the decomposition of surface-bound H2O to surface-bound OH and H on Mo(110) with 6.2 coadsorbed I atoms per nm² (surface cell area 1.12 nm²) was studied in rev-vdW-DF2 (remark: this method missed its lab check on clean surfaces' barriers; any barrier to entering the layer is left out), where its apparent activation energy relative to the gas-phase reactant equals 0.12 eV.
the reaction SiH2Cl2* → SiHCl2* + H* on Si-terminated Mo3Si(110) precovered with 5.9 I per nm² (1.35 nm² cell) was studied in optB88-vdW//rev-vdW-DF2 (remark: the same calculation in rev-vdW-DF2 missed its lab check on clean surfaces' barriers; any barrier to entering the layer is left out), where its apparent activation energy relative to the gas-phase reactant equals 0.83 eV.
the transfer of one hydrogen atom from HCOOH* to the surface, leaving COOH*, on Ru(10-15) initially covered with 1.8 EtCp groups/nm² (surface cell area 1.69 nm²) was studied in RPBE//rev-vdW-DF2 (remark: any barrier to entering the layer is left out; the saddle is mainly another motion than the bond's breaking), where its apparent activation energy relative to the gas-phase reactant equals -0.26 eV.
the elementary step CH3CH2I* → C2H5* + I* on CO-covered Rh(111) with 9.9 preadsorbed CO per nm² (surface cell area 1.01 nm²) was studied in r²SCAN+rVV10//rev-vdW-DF2 (remark: the same calculation in rev-vdW-DF2 missed its lab check on clean surfaces' barriers; any barrier to entering the layer is left out; the slab's lower magnetic state isn't used), where its apparent activation energy relative to the gas-phase reactant equals -0.30 eV.